DFT results

Ni3C (R-3c), r2SCAN structure by DFT (r2SCAN) => Sharvin conductance per unit area through the (0001) plane 0.755 ×10¹⁵ S/m², Sharvin conductance per unit area through the (101̄0) plane 0.653 ×10¹⁵ S/m², Sharvin conductance per unit area through the (112̄0) plane 0.650 ×10¹⁵ S/m², Sharvin conductance per unit area through the (101̄1) plane 0.685 ×10¹⁵ S/m²
a single Ru adatom on bare TiC(100), unreacted with the surface by DFT (PBEsol) (remark: the same calculation in r2SCAN+rVV10 missed its lab check) => binding energy relative to the free atom (positive = bound) 5.26 eV
first transition state in the aqueous oxidation of the Ge-Si bond of GeF3-SiH3 (a cluster model of SiGe) by peracetic acid, 3 further explicit waters, etchant at 1 mol/L, multistep oxidation; at this point: Si-O forms, Ge-Si breaks and H transfer by B3LYP-D4/C-PCM => Ge-Si bond distance (bond to the leaving group) 2.409 Å, imaginary frequency (absolute value) 34 cm^-1
SiF(ads) → F(ads) + Si(ads) on CoSi(100) (Co/Si termination) by harmonic transition-state theory on r²SCAN+rVV10//rev-vdW-DF2 (remark: the same calculation in rev-vdW-DF2 missed its lab check on barriers; the slab's lower magnetic state isn't used) => lg(k_fwd/s⁻¹) at 200 °C 2.1, lg(k_fwd/s⁻¹) at 300 °C 4.0, lg(k_fwd/s⁻¹) at 400 °C 5.3, lg(k_rev/s⁻¹) at 300 °C, site-normalised, unit coverages 5.2
gaseous GeH(AsH3), name: (arsine)hydridogermanium by ωB97M-V//ωB97X-D3(BJ) (remark: not checked against measurements) => EA (adiabatic, to the rearranged anion) 2.65 eV
EtNH2 adsorbed on fluorinated monoclinic HfO2(-111), with 18.3 F per nm², coverage 0.76 per nm², intact by r²SCAN+rVV10 (remark: the surface is metastable, as it has a lower form; a bond of the surface opens) => shortest N(adsorbate)-Hf(surface) bond length 2.35 Å, closest H···F hydrogen-bonding contact, adsorbate N-H as donor 1.99 Å, largest Δd(C-N) on adsorption 0.025 Å, largest Δd(C-H) on adsorption -0.010 Å
layered hexagonal (held flat) Al0.67Sc0.33N with Y on 8.33% of the cation sites, clamped to the wurtzite phase's (0001) plane at -1% biaxial strain, one quasi-random Al28Sc16Y4N48 cell by DFT (PBEsol) (remark: not checked against measurements) => a-axis length 3.300 Å, c 4.583 Å
amorphous WO3 with 4.1 OH per nm² (a model of tungsten's native oxide), inhibitor layer of pyridine (bound by pyridine + H* → C5H6N*), 1.46 nm² cell by optB88-vdW//r²SCAN+rVV10 (remark: r2SCAN+rVV10 missed its lab check on layers' densities and losses; one patch of a glass that a learned potential made; this layer may not form) => reaction energy per additional molecule on increasing the coverage from 0 to 0.7 nm⁻² -1.51 eV
Ge–H cleavage of Ge(GeH₃)(OH)₂-H by HF₂⁻ (germanium cluster model, aqueous), 3 further explicit waters, etchant at 1 mol/L, an alternative to the lowest path found, direct path with no adduct by ωB97M-V/SMD//B3LYP-D4 (remark: this method missed its lab check; ωB97M-V's barriers for Ge and SiGe are far above those from measured etch rates) => Gibbs energy of activation at 25 °C taken as the largest increase from the reactants or any preceding minimum 116.5 kJ mol⁻¹
Cu_3 on the α-cristobalite SiO₂(101) surface, surface Cl concentration 4.9 nm⁻², lowest form found, unreacted with the surface by r²SCAN+rVV10 (remark: this method missed its lab check) => energy released per atom when isolated adatoms aggregate into the cluster (positive if exothermic) 1.46 eV, detachment energy of one atom to an isolated adatom 1.62 eV, formation energy per metal atom (reference: bulk metal) 2.38 eV, average binding energy per atom of the supported cluster, free-atom reference (positive = bound) 1.75 eV
gas-phase reaction Sn(iPr)Cl3 → SnHCl3 + propene by ωB97M(2)//PBE0-D3(BJ) (remark: not checked against measurements) => ΔH‡_298K for a single step 320.4 kJ mol⁻¹
TiB2 (P6/mmm), Co migration by the vacancy mechanism, on Ti's site, paired with a vacancy of Ti by PBEsol on r²SCAN geometries (remark: not checked against measurements; may not be converged with the cell's size) => Eb(solute–vacancy), with Eb > 0 for attraction 0.21 eV
one I atom filling a single Ti vacancy 5.1 Å beneath the Si/Ti-terminated (0001) facet of Ti$_{5}$Si$_{3}$, relaxed I position: off-site by RPBE on rescaled rev-vdW-DF2 geometries (remark: the same calculation in rev-vdW-DF2 missed its lab check on pure metals; a whole plane shifted sideways, so it may depend on the slab's size) => formation energy of substitutional I on the Ti site relative to HI(g) − 1/2 H₂(g) and Ti(s) 4.07 eV
MgCl₂ (101̄4) surface, reaction Mg(NMe3)* + NMe3(g) → Mg(NMe3)2* at a top Mg atom (originally bonded to 5 Cl), 1.56 nm² cell by HSE06-D3(BJ)//r²SCAN+rVV10 (remark: not checked against measurements; a state may be metastable) => ΔE_rxn for the ligand-uptake step -0.20 eV
the gas-phase dissociative ionization e⁻ + MoOBr2 → MoOBr⁺ + Br + 2 e⁻ by ωB97M-V//ωB97X-D3(BJ) (remark: not checked against measurements) => thermochemical threshold at 0 K 11.89 eV
H₂ adsorbed on the Si-precovered (10.4 nm⁻²), Ni/Si-terminated (111) surface of NiSi, 1.16 nm² cell by rev-vdW-DF2 => adsorbate H–H bond length 0.75 Å